DFT results

Task: estimate the N12 result for TaSiTe [P4/nmm].
Answer: density of states within about 0.4 eV of the Fermi energy 0.448 states/eV per atom

Q: What does TM give for neutral niobium on the titanium site (NbTi) (site 1 of 4) in HfTi4NbN6 [P4mm] (48-atom cell)?
A: The density of states within about 0.4 eV of the Fermi energy is 0.405 states/eV per atom.

Task: estimate the r2SCAN+SOC result for a selenium dopant on a phosphorus site (SeP) in ScZr2P [Cmcm] (1 in 6).
Answer: density of states within about 0.4 eV of the Fermi energy 0.826 states/eV per atom

Task: estimate the optB88-vdW result for an antimony dopant on a selenium site (SbSe) (site 6 of 6) in TiMo2Se6 [P3m1] (1 in 24).
Answer: density of states within about 0.4 eV of the Fermi energy 0.351 states/eV per atom

Q: What does r2SCAN+SOC give for a zinc dopant on a gold site (ZnAu) (site 6 of 7) in Au13Cu2 [P-1] (1 in 26)?
A: The density of states within about 0.4 eV of the Fermi energy is 0.284 states/eV per atom.

Q: What does DFT (LDA) give for an iodine dopant on a tellurium site (ITe) in Pt3Bi4Te2 [P31m] (1 in 6)?
A: The density of states within about 0.4 eV of the Fermi energy is 0.452 states/eV per atom.

Q: What does DFT-PBEsol give for Ca4Mg2Pd5AuAs8 [P-42m] (far pair)?
A: The density of states within about 0.4 eV of the Fermi energy is 0.350 states/eV per atom and the E_int of the pair (< 0 for attraction) is 0.015 eV.

Task: estimate the DFT-PBEsol result for Co4SnSb12 [Im-3].
Answer: density of states within about 0.4 eV of the Fermi energy 0.357 states/eV per atom

Task: estimate the DFT-r2SCAN result for Cu2MnGaSe4 [I-42m].
Answer: density of states within about 0.4 eV of the Fermi energy 0.354 states/eV per atom, spin polarisation in the vicinity of the Fermi level 64.86 % and largest on-site spin moment 4.121 Bohr magnetons

Q: What does DFT-r2SCAN give for the neutral aluminum vacancy (VAl) (site 1 of 3) in Sr2Pt3PdAl4 [P-4m2] (30-atom cell)?
A: The density of states within about 0.4 eV of the Fermi energy is 0.438 states/eV per atom.

Task: estimate the DFT (LDA) result for TiMo2Mn [F-43m].
Answer: density of states within about 0.4 eV of the Fermi energy 0.722 states/eV per atom

Q: What does HISS give for a zirconium dopant on a platinum site (ZrPt) in CoPt3 [Pm-3m] (1 in 24)?
A: The density of states within about 0.4 eV of the Fermi energy is 0.411 states/eV per atom, the spin polarisation in the vicinity of the Fermi level is -2.90 %, the net magnetic moment of the simulation cell (spin only) is 25.03 Bohr magnetons and the largest on-site spin moment is 2.532 Bohr magnetons.

Task: estimate the DFT (LDA) result for ZrMnP [Pnma].
Answer: density of states within about 0.4 eV of the Fermi energy 0.679 states/eV per atom, spin polarisation in the vicinity of the Fermi level -20.55 % and largest on-site spin moment 1.674 Bohr magnetons

Task: estimate the DFT-r2SCAN result for an arsenic dopant on a germanium site (AsGe) in zirconium monogermanide (ZrGe) [Pnma] (1 in 16).
Answer: density of states within about 0.4 eV of the Fermi energy 0.315 states/eV per atom

Q: What does DFT-HSE06 give for neutral gold on the gallium site (AuGa) in Sr2Au3Ga [Pmm2] (24-atom cell)?
A: The density of states within about 0.4 eV of the Fermi energy is 0.431 states/eV per atom.

Task: estimate the DFT-HSE06 result for Hf3Zr2C2N3 [C2/m].
Answer: density of states within about 0.4 eV of the Fermi energy 0.188 states/eV per atom